{"compound": "Ni2 Ti3 Zn1", "space_group": "P4/mmm, tetragonal", "method": "DFT (PBEsol)", "cell volume per atom [Å^3/atom]": 13.7}